First-principles data

formula; system; method; remark; result
Si3Ge (space group P-4m2) with 4.17% of the Si atoms replaced by Al (1.5×10²¹ cm⁻³); ordered alloy, periodic array of neutral dopants, site beside 2 Si and 2 Ge, at the undoped r2SCAN lattice, site symmetry mm2, no spin-orbit coupling; HSE06 on r²SCAN geometries; "this method missed its lab check; another form is close in energy, and other methods may prefer it"; "optical mass m_opt of the pristine host in the rigid-band approximation (RBA) at equivalent hole doping 0.375 m₀; unscreened plasma energy of the undoped host in the rigid-band approximation at the same hole concentration 2.36 eV"
2H-MoS2 (space group P63/mmc) doped with 2.3×10²¹ cm⁻³ tantalum occupying 12.5% of the molybdenum sites; bulk layered crystal, periodic array of neutral dopants, at the undoped r2SCAN+rVV10 lattice, no spin-orbit coupling; TASK on r²SCAN+rVV10 geometries; the same calculation in HSE06 missed its lab check; "optical mass m_opt of the pristine host in the rigid-band approximation (RBA) at equivalent hole doping 0.937 m₀; unscreened plasma energy of the undoped host in the rigid-band approximation at the same hole concentration 1.84 eV"
P-4m2 phase of Si3Ge with indium substituted for 2.08% of its silicon atoms (7.5×10²⁰ dopants per cm³); ordered alloy, periodic array of neutral dopants, site beside 2 Si and 2 Ge, at the undoped r2SCAN lattice, site symmetry mm2, no spin-orbit coupling; HSE06 on r²SCAN geometries; "this method missed its lab check; another form is close in energy, and other methods may prefer it"; "optical mass m_opt of the pristine host in the rigid-band approximation (RBA) at equivalent hole doping 0.348 m₀; unscreened plasma energy of the undoped host in the rigid-band approximation at the same hole concentration 1.73 eV"
4H polytype of SiC (P6₃mc) with arsenic substituted for 6.25% of its silicon atoms (3.0×10²¹ dopants per cm³); periodic array of neutral dopants, site beside 4 C (quasi-cubic), at the undoped r2SCAN lattice, site symmetry 3m, no spin-orbit coupling; DFT (r2SCAN); "the same calculation in HSE06 missed its lab check; another form is close in energy, and other methods may prefer it"; "optical mass m_opt of the unperturbed host bands filled to the same electron concentration 0.509 m₀; unscreened plasma frequency ħω_p (rigid-band model of the undoped host, same electron density) 2.86 eV"
silicon (space group Fd-3m) substitutionally doped with antimony to 9.2×10²⁰ atoms/cm³ (1.85 atomic percent); periodic array of neutral dopants, at the undoped r2SCAN lattice, no spin-orbit coupling; TASK on r²SCAN geometries; the same calculation in HSE06 missed its lab check; "optical mass m_opt of the unperturbed host bands filled to the same electron concentration 0.353 m₀; unscreened plasma frequency ħω_p (rigid-band model of the undoped host, same electron density) 1.89 eV"
4H-SiC (P63mc) doped with 7.6×10²⁰ cm⁻³ Sb (1.56% of the C sublattice); periodic array of neutral dopants, site beside 4 Si (hexagonal), at the undoped r2SCAN lattice, site symmetry 3m, no spin-orbit coupling; LAK on r²SCAN geometries; "the same calculation in HSE06 missed its lab check; another form is close in energy, and other methods may prefer it"; "optical mass m_opt of the unperturbed host bands filled to the same electron concentration 0.433 m₀; unscreened plasma frequency ħω_p (rigid-band model of the undoped host, same electron density) 1.55 eV"
arsenic-doped 2H-MoTe2 (P63/mmc) at a doping level of 5.4×10²⁰ atoms/cm³ (2.08% Te-site substitution); bulk layered crystal, periodic array of neutral dopants, at the undoped r2SCAN+rVV10 lattice, no spin-orbit coupling; r²SCAN on r²SCAN+rVV10 geometries; "the same calculation in HSE06 missed its lab check; the sampled k-points may miss some valleys"; "m*h,opt of the undoped host at matched carrier density with jellium compensation 1.25 m₀; bare plasma energy of the undoped host with the same number of holes in jellium 0.772 eV"
In-doped SiGe (F-43m, 2.2×10²⁰ cm⁻³, 0.926% of Ge sites substituted); ordered alloy, periodic array of neutral dopants, at the undoped r2SCAN lattice, no spin-orbit coupling; LAK on r²SCAN geometries; the same calculation in HSE06 missed its lab check; "optical mass m_opt of the pristine host in the rigid-band approximation (RBA) at equivalent hole doping 0.304 m₀; unscreened plasma energy of the undoped host in the rigid-band approximation at the same hole concentration 0.991 eV"